DFT results

| Compound | Symmetry | System | Functional | V/N [Å3/atom] |
|---|---|---|---|---|
| NbV5 | P-3m1 | +1% uniaxial strain along [0001] | DFT (r2SCAN) | 14 |
| SrAg<sub>3</sub>Al<sub>2</sub> | P6/mmm | - | DFT (PBEsol) | 20 |
| La<sub>4</sub>PSbAs<sub>2</sub> | Cmmm | -2.25% biaxial strain in the (001) plane | DFT (r2SCAN) | 30 |
| Fe<sub>6</sub>CoPtNi<sub>4</sub> | Amm2 | - | EAM (force field) | 11 |
| MgCdTe<sub>2</sub> | P4/mmm | - | hybrid DFT (HSE06) | 27 |
| CdPtAu<sub>6</sub> | I4/mmm | - | DFT (PBEsol) | 17 |
| NiCu6Zn | P4/mmm | -1.5% biaxial strain in the (001) plane | DFT (r2SCAN) | 11 |
| MoAu<sub>3</sub> | R-3m | - | HSEsol | 16 |